{"formula": "tetragonal Co₃NiGa₄ intermetallic", "sg": "P4/mmm", "xc": "r²SCAN", "EFG tensor eigenvalue V_zz for Ni [×10²¹ V/m²]": -0.63, "Ni-site field-gradient asymmetry parameter": 0.60, "modulus of the nickel nuclear quadrupole coupling e²Qq/h [MHz]": 2.46, "highest NQR transition frequency for Ni [MHz]": 1.30}